Computed values

Calculations on Ni$_{3}$N$_{4}$ (space group Fd$\bar{3}$m, #227) with DFT-PBEsol yield a density of states within about 0.4 eV of the Fermi energy of 0.554 states/eV per atom, a polycrystalline shear modulus in the Voigt-Reuss-Hill approximation of 75.92 GPa, a Young's modulus (Voigt–Reuss–Hill average) of 208.3 GPa, a C11 of 344.4 GPa, a C12 of 233.8 GPa and a C44 of 93.88 GPa.
With DFT-PBE, we obtain for Al$_{6}$NP$_{3}$Sb$_{2}$ (space group P3m1, #156) (at 3 GPa) a density of states within about 0.4 eV of the Fermi energy of 0.108 states/eV per atom.
Calculations on LiPdGa2 (space group P4/mmm) (P4/mmm order with 33% unlike pairs) with DFT-PBEsol yield a density of states within about 0.4 eV of the Fermi energy of 0.278 states/eV per atom and a total energy with respect to the Fm$\bar{3}$m-ordered phase of 69.01 meV per atom.
With DFT-r2SCAN, we obtain for Sn$_{4}$GeSi$_{7}$ (space group Cm, #8) (-1% uniaxial strain along [010]) a density of states within about 0.4 eV of the Fermi energy of 0.118 states/eV per atom, a strain energy of 0.873 meV per atom and an axial stress under uniaxial loading (tensile positive) of -0.988 GPa.
With revPBE, we obtain for InNa$_{3}$O$_{2}$ (space group Pmmm, #47) a density of states within about 0.4 eV of the Fermi energy of 0.258 states/eV per atom.
Calculations on Y$_{2}$HgP$_{2}$Br$_{2}$ (space group R3m, #160) with DFT-PBE (remark: doubtful) yield a density of states within about 0.4 eV of the Fermi energy of 0.156 states/eV per atom.
Calculations on AuIn$_{5}$S$_{8}$ (space group F$\bar{4}$3m, #216) (on the lattice of AgIn5S8) with DFT-PBE (remark: doubtful) yield a density of states within about 0.4 eV of the Fermi energy of 0.051 states/eV per atom.
With DFT (LDA), we obtain for MnFeNi$_{6}$ (space group P4/mmm, #123) a density of states within about 0.4 eV of the Fermi energy of 1.042 states/eV per atom, a spin polarization near E$_{F}$ of -9.28 % and a largest local magnetic moment (spin contribution) of 2.812 μ_B.
With DFT-PBEsol, we obtain for HfNb3Se5O3 (space group Pmm2) a density of states within about 0.4 eV of the Fermi energy of 0.335 states/eV per atom.
With rSCAN, we obtain for iron monoantimonide (space group Cmcm, #63) a density of states within about 0.4 eV of the Fermi energy of 0.717 states/eV per atom and a largest local magnetic moment (spin contribution) of 2.137 μ_B.
Calculations on WMoRh$_{3}$Al$_{7}$ (space group P312, #149) with DFT (LDA) (remark: doubtful) yield a density of states within about 0.4 eV of the Fermi energy of 0.649 states/eV per atom.
With DFT-PBEsol, we obtain for RuCoIrPtSi$_{8}$ (space group Pmm2, #25) (+2.4% biaxial strain in the (001) plane) a density of states within about 0.4 eV of the Fermi energy of 0.321 states/eV per atom.
Calculations on La$_{2}$ZnMo$_{3}$O$_{10}$ (space group I$\bar{4}$m2, #119) with DFT-PBE yield a density of states within about 0.4 eV of the Fermi energy of 0.462 states/eV per atom and a spin polarization near E$_{F}$ of 24.31 %.
Calculations on ordered HfS$_{0.5}$SeTe$_{0.5}$ (space group Cm, #8) with DFT (LDA) (remark: doubtful) yield a density of states within about 0.4 eV of the Fermi energy of 0.159 states/eV per atom.
Calculations on Mn$_{2}$CoNi (space group Pmmm, #47) (at 12 GPa) with DFT-PBEsol yield a density of states within about 0.4 eV of the Fermi energy of 1.232 states/eV per atom and a largest local magnetic moment (spin contribution) of 1.911 μ_B.
Calculations on WMo$_{2}$VS$_{8}$ (space group Pmm2, #25) (-0.75% biaxial strain in the (100) plane) with GFN1-xTB (tight binding) yield a density of states within about 0.4 eV of the Fermi energy of 0.437 states/eV per atom, a strain energy of 0.693 meV per atom and an average in-plane normal stress (+ tensile, − compressive) of -0.921 GPa.
Calculations on Ti$_{4}$Ir$_{7}$Ge$_{6}$ (space group Im$\bar{3}$m, #229) with PW91 yield a density of states within about 0.4 eV of the Fermi energy of 0.587 states/eV per atom.
Calculations on AuCuSn$_{2}$ (space group P3m1, #156) (+1% uniaxial strain along [0001]) with r2SCAN+D3(BJ) yield a density of states within about 0.4 eV of the Fermi energy of 0.317 states/eV per atom.
Calculations on Sc$_{2}$Ge$_{3}$Te$_{6}$ (space group R3m, #160) (+2% biaxial strain in the (0001) plane, other dimensions held) with DFT (LDA) yield a density of states within about 0.4 eV of the Fermi energy of 0.254 states/eV per atom, a strain energy of 7.213 meV per atom and an average in-plane normal stress (+ tensile, − compressive) of 2.062 GPa.
Calculations on ordered WGe$_{0.5}$Si$_{0.5}$Te$_{4}$ (space group Pmmm, #47) with DFT-r2SCAN yield a density of states within about 0.4 eV of the Fermi energy of 0.801 states/eV per atom.
Calculations on Cd$_{3}$Zn$_{3}$S$_{5}$Se (space group Pmm2, #25) (at 4 GPa) with DFT-PBEsol (remark: doubtful) yield a density of states within about 0.4 eV of the Fermi energy of 0.114 states/eV per atom.
With DFT-PBE, we obtain for LaB12Pb (space group P4/mmm) (+2% biaxial strain in the (001) plane, other dimensions held) a density of states within about 0.4 eV of the Fermi energy of 0.089 states/eV per atom.
With DFT-PBE, we obtain for chromium nitride (space group I4/mmm, #139) (-1.2% biaxial strain in the (001) plane) a density of states within about 0.4 eV of the Fermi energy of 0.527 states/eV per atom, a largest local magnetic moment (spin contribution) of 2.341 μ_B, a strain energy of 5.868 meV per atom and an average in-plane normal stress (+ tensile, − compressive) of -8.425 GPa. When unstrained CrN (phase not stated) is measured, the ordered moment is 2.4 μB (for Cr, 77 K).
With DFT-r2SCAN, we obtain for Zr$_{4}$Al$_{3}$C$_{6}$ (space group P6$_{3}$/mmc, #194) (+3% uniaxial strain along [0001]) a density of states within about 0.4 eV of the Fermi energy of 0.091 states/eV per atom, a strain energy of 11.88 meV per atom and an axial stress under uniaxial loading (tensile positive) of 10.19 GPa.